First-principles data

(110)-oriented orthorhombic Ti3VC4 surface (space group No. 65), top layer half a plane of Ti, then 2 C
functional: DFT (r2SCAN)
E_surf: 4.20 J/m²

orthorhombic Lu2WO6 (space group No. 19), O-site F (F_O), position 4a, x/a = 0.09, y/b = 0.84, z/c = 0.03
functional: hybrid DFT (HSE06)
trap level E_t − E_v (+/0): 3.91 eV
trap depth E_c − E_t (+/0): 1.06 eV

TeSe5 (space group C2), N on Se's site, site 4c at 0.11 0.61 0.34
functional: r²SCAN+rVV10 with HSE06 band edges
FWHM at 300 K of the luminescence from electron capture by a centre of charge 0: 0.34 eV

B-Ta2O5, Ta-site Mn (Mn_Ta)
functional: hybrid DFT (HSE06)
FWHM at 300 K of the luminescence from electron capture by a centre of charge -1: 0.81 eV